Relaxed structures from a DFT study of Sb on Al's site at the Sb core of the 30° Shockley partial in AlSb (F-43m)

They can include metastable forms and reference structures, such as a clean host or a free molecule. Learned potentials proposed many of the starting structures, and made any amorphous part.

The defect in the dipole's cell (Al287Sb289, charge -2), relaxed in r2SCAN:
576
Lattice="23.3494 -21.4254 1.0394 22.1577 21.4254 -0.9375 0 0 17.4789" pbc="T T T"
Sb 13.613 10.279 -0.421
Al 16.156 11.145 -0.273
Al 31.298 11.172 -0.321
Sb 18.72 6.683 -0.222
Sb 26.306 6.677 -0.178
Al 21.249 7.564 -0.182
Al 28.821 7.57 -0.234
Sb 21.233 10.241 -0.193
Sb 28.795 10.243 -0.236
Al 23.759 11.132 -0.183
Sb 16.188 13.825 -0.239
Al 18.73 14.702 -0.155
Al 26.298 14.71 -0.172
Al 26.373 4.004 -0.119
Sb 23.775 13.808 -0.141
Sb 18.799 17.376 -0.058
Sb 26.351 17.383 -0.085
Al 23.993 0.436 0.046
Al 21.34 18.281 -0.026
Sb 13.989 -0.48 0.096
Sb 21.486 -0.455 0.073
Al 16.471 0.456 0.052
Sb 19.133 -4.02 0.236
Al 21.642 -3.127 0.194
Al 29.267 -3.111 0.251
Sb 34.465 -3.901 0.413
Al 14.082 -3.155 0.359
Al 11.659 -6.724 0.49
Al 34.445 -6.605 0.515
Sb 11.609 -4.072 0.489
Sb 9.142 -7.598 0.655
Al 6.715 -3.123 0.793
Al 37.027 -3.063 0.911
Sb 6.88 -0.444 0.977
Al 4.387 0.46 1.036
Sb 44.886 -0.465 1.191
Al 42.394 0.444 1.247
Sb 4.627 3.134 1.312
Sb 37.192 -0.404 1.372
Al 7.199 3.992 1.382
Sb 7.247 6.684 1.481
Sb 12.279 3.341 1.569
Al 37.577 4.076 1.621
Sb 37.621 6.735 1.662
Al 9.79 7.57 1.661
Al 12.342 11.182 1.746
Sb 35.068 3.26 1.811
Sb 14.901 6.71 1.839
Al 32.582 7.629 1.807
Sb 32.564 10.288 1.836
Sb 10.361 -0.531 1.926
Al 14.852 4.031 1.886
Sb 30.089 6.685 1.94
Al 17.434 7.578 1.946
Sb 17.433 10.258 1.926
Al 30.151 4.01 2.004
Sb 22.516 6.669 2.012
Al 25.038 7.563 2.006
Sb 25.017 10.237 1.998
Al 19.966 11.136 1.989
Al 27.537 11.136 1.958
Sb 19.991 13.813 2.032
Sb 27.545 13.808 1.998
Sb 32.737 -0.448 2.117
Sb 20.049 3.104 2.057
Sb 27.645 3.112 2.068
Al 22.572 3.994 2.077
Al 22.521 14.705 2.053
Sb 22.585 17.381 2.147
Al 25.118 18.29 2.123
Sb 25.3 -0.459 2.221
Al 20.189 0.433 2.239
Al 27.807 0.44 2.18
Sb 17.675 -0.462 2.288
Sb 20.401 -18.302 2.402
Al 22.923 -17.397 2.364
Sb 22.996 -14.72 2.446
Sb 22.929 -4.018 2.383
Al 17.853 -3.134 2.415
Al 25.448 -3.129 2.382
Al 17.976 -13.815 2.512
Al 25.526 -13.826 2.453
Sb 17.983 -11.148 2.542
Sb 25.55 -11.147 2.484
Al 20.497 -10.255 2.491
Al 28.084 -10.262 2.525
Sb 20.474 -7.583 2.476
Sb 28.074 -7.582 2.498
Al 22.992 -6.692 2.454
Sb 15.363 -4.062 2.53
Sb 30.563 -4.003 2.477
Al 33.089 -3.071 2.529
Sb 12.893 0.585 2.537
Al 15.419 -6.724 2.56
Al 30.604 -6.679 2.574
Al 35.052 0.721 2.618
Sb 33.16 -11.157 2.671
Al 12.924 -10.254 2.667
Sb 12.897 -7.587 2.685
Sb 35.716 -7.545 2.733
Al 10.445 -3.069 2.703
Al 7.901 -6.706 2.864
Sb 7.951 -4.043 2.943
Al 38.268 -6.697 2.977
Sb 38.327 -4.018 3.071
Al 40.893 -3.145 3.174
Sb 3.136 -0.452 3.224
Al 8.261 0.444 3.193
Al 0.631 0.45 3.296
Sb 41.145 -0.477 3.41
Al 38.65 0.396 3.511
Sb 8.475 3.107 3.587
Sb 38.801 3.095 3.754
Al 11.053 3.943 3.829
Sb 11.061 6.644 3.889
Al 36.361 7.62 3.858
Al 33.863 4.183 4.006
Sb 33.823 6.821 3.998
Al 13.597 7.559 4.006
Sb 13.609 10.258 3.958
Al 31.303 11.137 4.047
Sb 16.164 3.053 4.114
Sb 18.697 6.647 4.143
Al 28.823 7.569 4.13
Sb 28.791 10.238 4.132
Al 16.149 11.139 4.1
Sb 16.178 13.824 4.136
Sb 31.419 3.112 4.175
Al 18.71 3.958 4.206
Al 26.37 3.998 4.244
Sb 26.309 6.672 4.187
Al 21.229 7.543 4.188
Sb 21.224 10.224 4.175
Al 23.75 11.123 4.186
Sb 23.772 13.801 4.227
Al 18.721 14.701 4.219
Al 26.297 14.703 4.199
Al 31.517 0.416 4.326
Sb 23.859 3.105 4.267
Sb 18.784 17.377 4.322
Sb 26.354 17.38 4.287
Al 21.326 18.281 4.343
Sb 21.517 -0.459 4.41
Sb 29.018 -0.455 4.408
Al 24.02 0.434 4.389
Sb 24.175 -18.294 4.539
Al 26.718 -17.396 4.545
Al 16.381 0.376 4.495
Al 19.147 -17.408 4.603
Sb 26.789 -14.715 4.637
Al 21.736 -13.83 4.638
Sb 24.262 -7.584 4.646
Sb 19.143 -4.029 4.593
Sb 26.731 -4.023 4.588
Al 21.649 -3.129 4.555
Al 29.253 -3.117 4.627
Sb 19.218 -14.73 4.679
Al 29.333 -13.832 4.699
Sb 21.755 -11.153 4.671
Sb 29.361 -11.144 4.723
Al 16.721 -10.27 4.736
Al 24.278 -10.26 4.665
Sb 16.697 -7.608 4.733
Al 19.203 -6.7 4.661
Al 26.789 -6.698 4.669
Sb 14.204 -11.149 4.819
Al 31.898 -10.241 4.834
Sb 31.913 -7.545 4.783
Sb 34.481 -3.9 4.777
Al 14.152 -3.396 4.824
Al 11.624 -6.713 4.893
Al 34.45 -6.606 4.883
Sb 11.584 -4.043 4.925
Sb 14.03 -0.812 4.875
Sb 9.127 -7.63 5.03
Al 6.726 -3.144 5.161
Al 35.107 0.721 5.233
Al 37.065 -3.098 5.259
Sb 6.936 -0.465 5.344
Al 4.432 0.456 5.413
Sb 44.843 -0.461 5.559
Al 42.34 0.443 5.64
Sb 37.418 -0.472 5.719
Sb 4.634 3.133 5.687
Al 7.194 4.014 5.76
Sb 7.244 6.697 5.858
Al 37.601 4.078 5.953
Sb 37.627 6.737 6.018
Al 9.794 7.562 6.041
Sb 12.382 2.965 6.113
Sb 35.109 3.236 6.134
Al 12.34 11.179 6.117
Sb 14.881 6.637 6.215
Al 32.574 7.627 6.213
Sb 32.562 10.281 6.225
Al 14.906 3.938 6.289
Al 30.139 4.011 6.341
Sb 30.081 6.684 6.309
Al 17.417 7.539 6.313
Sb 17.42 10.225 6.292
Al 27.529 11.115 6.33
Sb 20.052 3.102 6.408
Sb 27.634 3.111 6.435
Al 22.574 3.992 6.436
Sb 22.517 6.666 6.377
Al 25.038 7.555 6.371
Sb 25.009 10.227 6.367
Al 19.955 11.116 6.356
Sb 19.984 13.795 6.396
Sb 27.522 13.783 6.375
Al 22.513 14.695 6.419
Sb 32.953 -0.387 6.471
Sb 22.575 17.371 6.509
Al 25.104 18.286 6.488
Sb 17.79 -0.478 6.622
Sb 25.268 -0.462 6.601
Al 20.272 0.434 6.593
Al 27.764 0.44 6.575
Al 22.916 -17.397 6.735
Sb 20.388 -18.302 6.774
Sb 22.991 -14.719 6.816
Al 25.522 -13.823 6.821
Sb 20.472 -7.585 6.846
Al 22.988 -6.693 6.824
Sb 22.926 -4.021 6.752
Sb 30.586 -3.98 6.841
Al 17.892 -3.152 6.786
Al 25.442 -3.131 6.752
Al 17.98 -13.815 6.876
Sb 17.983 -11.15 6.914
Sb 25.549 -11.143 6.853
Al 20.496 -10.256 6.86
Al 28.084 -10.256 6.898
Sb 28.082 -7.572 6.868
Al 30.614 -6.664 6.941
Al 33.119 -3.036 6.886
Al 12.673 0.347 6.856
Sb 33.161 -11.165 7.044
Al 12.935 -10.307 7.021
Sb 12.931 -7.656 7.019
Al 15.462 -6.819 6.974
Sb 15.449 -4.18 6.972
Sb 35.711 -7.547 7.106
Al 7.878 -6.757 7.24
Al 10.394 -3.276 7.225
Sb 7.876 -4.101 7.34
Al 38.259 -6.695 7.357
Sb 38.306 -4.014 7.466
Al 40.868 -3.135 7.552
Sb 3.113 -0.455 7.561
Al 0.622 0.454 7.635
Al 8.015 0.454 7.636
Sb 41.051 -0.458 7.814
Sb 10.388 -0.68 7.916
Al 38.548 0.475 7.962
Sb 8.456 3.099 7.96
Sb 38.78 3.149 8.136
Al 11.066 3.876 8.245
Sb 11.065 6.596 8.246
Al 36.365 7.591 8.228
Sb 13.606 10.241 8.323
Al 33.86 4.054 8.35
Sb 33.849 6.722 8.359
Al 13.595 7.54 8.372
Al 31.296 11.145 8.421
Sb 16.261 3.097 8.513
Sb 31.382 3.136 8.534
Sb 18.72 6.674 8.514
Al 28.82 7.558 8.504
Sb 21.227 10.234 8.546
Sb 28.79 10.228 8.504
Al 16.148 11.123 8.466
Sb 16.181 13.807 8.499
Al 31.598 0.475 8.615
Sb 23.859 3.106 8.635
Al 18.782 3.998 8.581
Al 26.372 4 8.615
Sb 26.304 6.672 8.559
Al 21.247 7.558 8.556
Al 23.752 11.124 8.556
Sb 23.761 13.799 8.599
Al 18.721 14.692 8.582
Al 26.282 14.696 8.573
Sb 29.088 -0.443 8.742
Sb 18.787 17.369 8.677
Sb 26.314 17.369 8.662
Al 21.325 18.276 8.707
Sb 21.524 -0.461 8.801
Al 16.57 0.439 8.796
Al 24.019 0.435 8.778
Sb 24.172 -18.293 8.906
Al 26.713 -17.392 8.916
Al 21.662 -3.132 8.934
Sb 14.121 -0.506 8.944
Al 19.143 -17.4 8.978
Sb 26.784 -14.712 9.004
Al 21.731 -13.826 9.008
Sb 21.754 -11.149 9.042
Al 24.277 -10.254 9.034
Sb 24.264 -7.578 9.015
Al 19.212 -6.708 9.04
Al 26.791 -6.689 9.036
Sb 19.16 -4.035 8.976
Sb 26.737 -4.012 8.955
Al 29.262 -3.107 8.987
Sb 19.212 -14.723 9.052
Al 29.328 -13.835 9.077
Sb 29.358 -11.146 9.096
Al 16.727 -10.309 9.13
Sb 16.721 -7.654 9.15
Al 14.151 -3.193 9.086
Sb 14.203 -11.175 9.194
Al 31.895 -10.243 9.202
Sb 31.908 -7.547 9.152
Sb 34.463 -3.901 9.152
Al 11.696 -6.874 9.25
Al 34.442 -6.606 9.255
Sb 11.715 -4.248 9.279
Sb 9.141 -7.628 9.402
Al 6.667 -3.139 9.546
Al 37.027 -3.063 9.649
Sb 6.723 -0.455 9.767
Al 4.267 0.473 9.808
Sb 44.864 -0.467 9.904
Al 42.377 0.444 9.972
Sb 37.195 -0.404 10.109
Sb 4.609 3.138 10.064
Al 7.19 3.985 10.153
Sb 7.238 6.676 10.232
Al 37.576 4.075 10.362
Sb 37.619 6.734 10.406
Al 9.792 7.538 10.398
Sb 12.431 3.053 10.518
Al 32.583 7.618 10.549
Al 12.339 11.172 10.481
Sb 35.067 3.259 10.552
Sb 14.903 6.673 10.586
Sb 32.57 10.274 10.579
Al 14.955 3.987 10.664
Al 30.149 4.006 10.744
Sb 22.524 6.674 10.749
Sb 30.088 6.68 10.681
Al 17.437 7.561 10.685
Al 25.043 7.561 10.745
Sb 17.426 10.241 10.665
Sb 25.015 10.233 10.737
Al 19.959 11.126 10.728
Al 27.534 11.123 10.698
Sb 27.532 13.791 10.739
Sb 20.074 3.113 10.792
Sb 27.642 3.112 10.806
Al 22.591 4 10.811
Sb 19.977 13.803 10.77
Al 22.506 14.696 10.793
Sb 10.449 -0.69 10.893
Sb 32.737 -0.444 10.858
Al 27.81 0.441 10.923
Sb 22.555 17.371 10.886
Al 25.079 18.283 10.867
Sb 17.787 -0.461 11.014
Sb 25.304 -0.457 10.967
Al 20.271 0.445 10.975
Sb 20.391 -18.303 11.139
Al 22.911 -17.393 11.1
Sb 22.937 -4.018 11.13
Al 25.453 -3.127 11.125
Al 12.843 0.436 11.064
Sb 22.987 -14.717 11.183
Al 25.515 -13.82 11.188
Sb 25.542 -11.142 11.221
Al 20.499 -10.257 11.236
Sb 20.48 -7.585 11.226
Sb 28.069 -7.576 11.237
Al 22.996 -6.692 11.199
Sb 30.558 -3.992 11.212
Al 17.894 -3.134 11.153
Al 17.978 -13.828 11.262
Sb 17.99 -11.164 11.306
Al 28.075 -10.256 11.266
Al 15.439 -6.725 11.311
Al 30.596 -6.666 11.304
Sb 15.403 -4.051 11.275
Al 33.088 -3.067 11.267
Sb 33.162 -11.18 11.402
Al 12.951 -10.328 11.408
Sb 12.954 -7.683 11.429
Al 10.437 -3.315 11.426
Al 35.054 0.72 11.359
Sb 35.714 -7.552 11.469
Al 7.887 -6.738 11.606
Al 38.265 -6.702 11.714
Sb 7.898 -4.078 11.688
Sb 38.325 -4.022 11.809
Al 40.889 -3.147 11.913
Al 8.164 0.388 11.919
Sb 3.023 -0.46 11.966
Al 0.549 0.457 12.032
Sb 41.147 -0.478 12.148
Al 38.652 0.396 12.251
Sb 8.501 3.053 12.323
Sb 38.799 3.096 12.496
Al 11.077 3.913 12.639
Sb 11.064 6.627 12.614
Al 36.367 7.612 12.612
Al 33.863 4.183 12.748
Sb 33.826 6.821 12.743
Al 13.599 7.556 12.743
Sb 13.609 10.255 12.692
Al 16.149 11.138 12.839
Al 31.31 11.144 12.785
Sb 16.263 3.116 12.893
Sb 31.419 3.113 12.917
Sb 18.725 6.682 12.887
Sb 26.314 6.675 12.928
Al 21.252 7.564 12.928
Al 28.828 7.572 12.871
Sb 21.232 10.239 12.915
Sb 28.798 10.241 12.872
Al 23.757 11.13 12.926
Sb 16.175 13.823 12.875
Al 26.291 14.704 12.938
Sb 23.865 3.11 13.011
Al 18.787 4.005 12.958
Al 26.375 4.002 12.987
Sb 23.769 13.804 12.966
Al 18.718 14.699 12.96
Sb 26.337 17.376 13.018
Al 24.033 0.439 13.142
Al 31.517 0.418 13.07
Sb 18.777 17.376 13.063
Al 21.317 18.28 13.09
Sb 21.532 -0.452 13.173
Sb 29.018 -0.452 13.153
Al 16.497 0.451 13.162
Sb 24.151 -18.291 13.276
Al 19.145 -17.412 13.346
Al 26.69 -17.384 13.286
Sb 19.152 -4.019 13.348
Sb 26.732 -4.019 13.333
Al 21.659 -3.124 13.303
Sb 14.02 -0.454 13.308
Sb 19.219 -14.737 13.427
Sb 26.773 -14.705 13.372
Al 21.734 -13.83 13.381
Al 29.319 -13.831 13.442
Sb 21.756 -11.152 13.416
Al 24.278 -10.258 13.408
Sb 24.264 -7.582 13.391
Al 19.21 -6.692 13.409
Al 26.789 -6.694 13.412
Al 14.121 -3.139 13.44
Al 29.254 -3.113 13.369
Sb 29.356 -11.141 13.458
Al 16.721 -10.257 13.489
Al 31.886 -10.218 13.543
Sb 16.701 -7.588 13.493
Sb 31.908 -7.528 13.506
Sb 34.482 -3.896 13.514
Sb 14.214 -11.16 13.587
Al 11.68 -6.78 13.602
Al 34.449 -6.601 13.616
Sb 11.666 -4.134 13.62
Sb 9.15 -7.621 13.765
Al 6.692 -3.117 13.905
Al 37.067 -3.096 13.998
Al 35.112 0.72 13.975
Sb 6.79 -0.439 14.076
Al 4.319 0.467 14.128
Sb 44.825 -0.464 14.32
Al 42.327 0.44 14.39
Sb 4.607 3.137 14.413
Sb 37.425 -0.472 14.461
Al 7.185 3.972 14.493
Sb 7.239 6.674 14.579
Al 37.603 4.078 14.7
Al 9.759 7.631 14.718
Sb 37.629 6.738 14.773
Al 12.339 11.193 14.846
Sb 10.289 -0.618 14.945
Sb 12.404 3.095 14.892
Sb 35.111 3.236 14.875
Al 14.934 3.998 15.036
Sb 14.902 6.684 14.955
Al 32.577 7.639 14.955
Sb 17.43 10.248 15.033
Sb 32.567 10.296 14.967
Al 30.14 4.016 15.083
Sb 22.526 6.676 15.12
Sb 30.085 6.691 15.052
Al 17.437 7.568 15.055
Al 25.046 7.564 15.113
Sb 25.019 10.237 15.106
Al 19.965 11.129 15.098
Al 27.537 11.131 15.067
Sb 19.989 13.805 15.138
Sb 27.538 13.8 15.106
Sb 32.956 -0.387 15.212
Sb 20.069 3.118 15.169
Sb 27.636 3.115 15.179
Al 22.589 4.001 15.186
Al 22.519 14.701 15.161
Al 25.111 18.288 15.229
Al 20.251 0.448 15.338
Al 27.764 0.442 15.323
Sb 22.582 17.376 15.251
Sb 25.267 -0.459 15.356
Sb 17.754 -0.448 15.369
Al 12.619 0.444 15.415
Sb 20.384 -18.306 15.518
Al 22.908 -17.396 15.478
Sb 22.926 -4.018 15.502
Al 17.874 -3.122 15.522
Al 25.443 -3.129 15.498
Sb 22.99 -14.718 15.558
Al 17.981 -13.812 15.621
Al 25.519 -13.821 15.565
Sb 25.552 -11.142 15.594
Al 20.498 -10.252 15.605
Al 28.086 -10.252 15.636
Sb 20.473 -7.58 15.594
Sb 28.084 -7.57 15.607
Al 22.99 -6.691 15.569
Sb 15.374 -4.015 15.64
Sb 30.588 -3.98 15.581
Al 33.121 -3.036 15.626
Sb 17.984 -11.144 15.66
Sb 33.147 -11.113 15.745
Al 15.425 -6.692 15.676
Al 30.617 -6.663 15.678
Al 12.939 -10.281 15.778
Sb 12.93 -7.624 15.787
Sb 35.712 -7.536 15.84
Al 10.403 -3.122 15.772
Al 7.892 -6.718 15.966
Sb 7.914 -4.062 16.048
Al 38.261 -6.69 16.095
Sb 38.308 -4.01 16.207
Al 40.871 -3.135 16.298
Sb 3.109 -0.454 16.323
Al 8.241 0.388 16.277
Al 0.621 0.453 16.393
Sb 41.055 -0.459 16.571
Al 38.552 0.472 16.709
Sb 8.464 3.079 16.675
Sb 38.784 3.146 16.88
Al 10.965 4.111 16.877
Sb 11.029 6.774 16.919
Al 36.363 7.612 16.977
Al 33.862 4.06 17.09
Sb 33.85 6.73 17.099
Al 13.597 7.587 17.102
Sb 16.237 3.121 17.266
Sb 31.384 3.139 17.274
Al 18.766 4.004 17.33
Al 31.601 0.477 17.355
Sb 23.859 3.108 17.385
Sb 29.094 -0.445 17.484
Sb 24.172 -18.292 17.644
Al 19.146 -17.401 17.721
Al 26.713 -17.391 17.652
Sb 26.788 -14.712 17.743
Sb 26.741 -4.014 17.697
Sb 19.217 -14.724 17.793
Al 21.736 -13.827 17.752
Al 29.335 -13.838 17.803
Sb 21.759 -11.15 17.783
Sb 29.362 -11.149 17.828
Al 16.712 -10.264 17.85
Al 24.282 -10.256 17.777
Sb 16.688 -7.597 17.847
Sb 24.268 -7.58 17.757
Al 19.197 -6.693 17.777
Al 26.795 -6.69 17.778
Al 31.896 -10.239 17.936
Sb 31.91 -7.544 17.891
Sb 14.195 -11.147 17.952
